a-InGaZnO (In:Ga:Zn = 1:3:2), Ga atom (bonded to 4 O; to 5 O without the defect; 2.36 Å from the defect) at an O vacancy (charge 0; the missing O was bonded to 1 In and 3 Ga; nearest metals Ga at 1.4 Å, Ga at 1.5 Å, Ga at 2.4 Å, In at 2.4 Å and Ga at 3.2 Å)
functional: HSE06 on r2SCAN geometries
remark: such values missed their lab check; a learned potential made the glass
⁷¹Ga C_Q: -13.1 MHz

amorphous InGaZnO4 (cooled at 270 K/ps), Ga atom (bonded to 4 O; 3.87 Å from the defect) at an O vacancy holding one H (charge +1; as H on metal; the missing O was bonded to 1 In and 2 Ga; nearest metals Ga at 1.8 Å, Ga at 2.0 Å, In at 2.5 Å, In at 3.2 Å and Zn at 3.2 Å)
functional: LAK on r2SCAN geometries
remark: such values missed their lab check; a learned potential made the glass; includes a lasting rearrangement of the glass
⁷¹Ga C_Q: 17.6 MHz

amorphous oxide of In and Ga in the atomic ratio 1:1, Ga atom (with a share of the trapped electrons; neighbours O at 1.84, 1.94, 2.04 and 2.12 Å; nearest metal In at 2.76 Å; 1.73 Å from the defect) at an O vacancy (charge 0; the missing O was bonded to 3 In and 1 Ga; nearest metals Ga at 1.7 Å, In at 2.0 Å, In at 2.5 Å, In at 2.7 Å and In at 3.2 Å)
functional: HSE06 on r2SCAN geometries
remark: such values missed their lab check; a learned potential made the glass; it may ionize in a larger cell
⁷¹Ga C_Q: 13.8 MHz
EFG asymmetry parameter η: 0.40

amorphous Ga2O3, Ga atom (bonded to 4 O at 1.81 to 1.93 Å) (the lower in coupling of 2 such), defect-free, quenched sample 2
functional: LAK on r2SCAN geometries
remark: such values missed their lab check; a learned potential made the glass; the sign means little, as η is near 1
⁷¹Ga C_Q: -19.8 MHz

a-InGaZnO (In:Ga:Zn = 1:2:1), Ga atom (bonded to 5 O; 3.65 Å from the defect) at an O vacancy holding one H (charge -1; as H on metal; the missing O was bonded to 1 In, 2 Ga and 1 Zn; nearest metals Ga at 1.6 Å, In at 1.8 Å, Ga at 2.1 Å, Zn at 2.6 Å and Zn at 3.6 Å)
functional: DFT (r2SCAN)
remark: such values missed their lab check; a learned potential made the glass; metals trap two of the electrons, and in HSE06 such forms are almost never as stable as charge +1
⁷¹Ga C_Q: 26.6 MHz
EFG asymmetry parameter η: 0.11